* Mg2ZnN2 (space group R-3m): DFT-r2SCAN net magnetic moment μ 0.00 μ_B/atom
* PdGaO2 (space group P63/mmc): DFT-r2SCAN electron-phonon resistivity at 300 K 5.8 μΩ cm
* Sc11Nb3O24 (space group P1, no. 1): DFT-r2SCAN net magnetic moment μ 0.00 μ_B/atom
* NaAgCo2O4 (space group P-3m1), temperature: 300: r2SCAN+U phonon thermal conductivity in the c direction at 300 K from the BTE with r2SCAN+U force constants 12.49 W/(m·K)
* YAlTeO6 (space group P-31c): DFT-r2SCAN V/N 11.9 Å^3/atom
* ZnRh2O4 (space group Fd-3m, no. 227), temperature: 300: DFT-r2SCAN lattice contribution to the thermal conductivity at 300 K, maximized over direction (Boltzmann equation, r2SCAN functional) 52.51 W/(m·K), average LTC at 300 K excluding isotope scattering, from r2SCAN Boltzmann transport calculations 54.71 W/(m·K), four-phonon contribution to the total scattering rate of heat-carrying phonons at 300 K (BTE, r2SCAN) 6.0 %, phonon mean free path at 50% cumulative lattice thermal conductivity at 300 K (BTE, r2SCAN) 181.6 nm, r2SCAN phonon thermal conductivity in the a direction at 300 K from Boltzmann transport theory 52.51 W/(m·K), b-axis κ_l at T = 300 K obtained by solving the BTE with the r²SCAN functional 52.51 W/(m·K)
* In4S3 (space group Pnnm, no. 58): TASK computed E_g,dir^TASK − E_g,fund^TASK 0.00 eV
* NbAsO5 (space group P-1, no. 2): DFT-HSE06 computed minimum direct band gap 4.14 eV, computed band gap with SOC 3.95 eV, D_calc 5.58 g/cm3, ΔE vs. competing phases 132 meV atom⁻¹
* KAcTe2 (space group P63/mmc, no. 194): r2SCAN+rVV10 max. AOFM for longitudinal acoustic waves 51.33 10⁻¹⁵ s³/kg, maximum n⁷p²/(ρv) for Brillouin scattering 686 10⁻⁹ m² s/kg, pressure dependence of the mean index of refraction d⟨n⟩/dP 30.50 10⁻³ per GPa, max. stress optical coefficient (SOC) 10.36 per TPa
* RaCu (space group P63/mmc, no. 194): DFT-r2SCAN D_calc 6.30 g/cm3, cohesive energy (E_coh) 2.65 eV/atom, density of states at the Fermi energy 0.427 per eV per atom
* Zn4B6O12Se (space group I-43m), (321) surface: DFT-r2SCAN (remark: may be polar) surface energy σ 1.24 J/m^2
* CuTaO3 (space group R-3c, no. 167): r2SCANh, of the electrons alone, at long wavelengths refractive index anisotropy (Δn) 0.045, refractive index 2.582